Computed values

Task: estimate the r²SCAN shifted to the HSE06 gap result for HfMgBi2O6 (space group R3, rhombohedral).
Answer: ordinary refractive index at 589 nm 2.34 and n (E ∥ c, λ = 589 nm) 2.29

Q: What does r²SCAN+rVV10 shifted to the HSE06 gap give for C17H13AgClN3S (space group P-1)?
A: The n (λ = 589 nm, E at 47° to b) is 1.70, the n (λ = 589 nm, E at 40° to a) is 1.96 and the n (λ = 589 nm, E at 46° to b) is 2.15.